According to r²SCAN, with a core hole, MnPt (space group P4/mmm) (element: Pt) has an average Pt 4f7/2 binding energy (core-hole method) of 72.15 eV and a range of Pt 4f7/2 core-level binding energies across sites of 0.00 eV.